Ag₂TaNbTe₅ [P3m1] | r2SCAN+rVV10 | energy of formation: -0.23 eV/atom
RhVOF₄ [P1] | r2SCAN+U | energy of formation: -2.38 eV/atom
CaNiN [P4₂/mmc] | DFT (PBEsol) | energy of formation: -0.75 eV/atom
Mn₂MoO₆ [Aea2] | r2SCAN+U | energy of formation: -1.86 eV/atom
Si₂Sb₃ [C2/m] | r2SCAN+rVV10 | energy of formation: 0.14 eV/atom
YIrB [P212121] | DFT (r2SCAN) | energy of formation: -0.84 eV/atom
B1 CaTe, non-spin-polarized | DFT (r2SCAN) | energy of formation: -1.93 eV/atom; vs measured: CaTe (Fm-3m): formation enthalpy -272.1 kJ/mol
CaMg₂Te₃ [Imm2], non-spin-polarized | DFT (r2SCAN) | energy of formation: -1.18 eV/atom
La₂SbO₅ [P1̄] | r2SCAN+rVV10 | energy of formation: -2.97 eV/atom
SiP₂ON₄ [P3̄], non-spin-polarized | r2SCAN+rVV10 | energy of formation: -0.93 eV/atom
Mg2Ga2O5 [P2/m] | DFT (r2SCAN) | energy of formation: -2.49 eV/atom
Y3CoFe3O10 [C2/m] | DFT (r2SCAN) | energy of formation: -2.58 eV/atom